Simulation summary

We ran DFT-PBEsol on a single Co adatom on Ru(0001) with Sb in a quarter of its top layer (remark: not checked against measurements; the added element's arrangement is assumed) and found that its adatom migration barrier for hopping in the most favorable direction is 0.711 eV and its E_a for exchange with a surface atom is 0.906 eV.

When a single W adatom on Ir(1 ML, pseudomorphic)/Rh(111) is calculated with r2SCAN+rVV10 (remark: not checked against measurements; the program warned about an electronic state; the slab's magnetism may be an artefact; the added element's arrangement is assumed), the adatom migration barrier for hopping in the most favorable direction is 0.596 eV.

When a Ni monomer on bare MgO(100) is calculated with HSE06//r2SCAN+rVV10 (remark: the same calculation in r2SCAN+rVV10 missed its lab check on barriers; assumes that the spin changes freely along the path), the adatom migration barrier for hopping in the most favorable direction is 0.267 eV.

We ran r2SCAN+rVV10 on S/Ni(100) (single adatom) (remark: this method missed its lab check on barriers) and found that its adatom migration barrier for hopping in the most favorable direction is 1.101 eV.